DFT results

Q: What does PBEsol on HSE06 geometries give for a vanadium dopant on an Al site in α-aluminum oxide (charge +1, spin 1/2, about C1 symmetry, nucleus: O with 3 Al at 1.87 to 2.01 Å and 1 V at 1.88 Å, 1.88 Å from the atom with the most spin)?
A: The isotropic ¹⁷O HFCC is 3.27 MHz, the electron–nuclear dipolar coupling constant T for ¹⁷O (A∥ = A_iso + 2T) is -6.45 MHz, the electric quadrupole interaction constant eQV_zz/h of O-17 is -1.70 MHz and the atomic spin population (Voronoi partitioning) is 0.026 electrons.

Task: estimate the PBEsol on HSE06 geometries result for the W_Hf–H_i center in monoclinic hafnia (space group P21/c, monoclinic) (charge 0, spin 1/2, about C1 symmetry, nucleus: O with 1 H at 2.07 Å, 3 Hf at 2.09 to 2.26 Å and 1 W at 2.13 Å, 2.13 Å from the atom with the most spin).
Answer: isotropic ¹⁷O HFCC 3.21 MHz, electron–nuclear dipolar coupling constant T for ¹⁷O (A∥ = A_iso + 2T) -3.89 MHz, electric quadrupole interaction constant eQV_zz/h of O-17 -2.54 MHz and atomic spin population (Voronoi partitioning) 0.030 electrons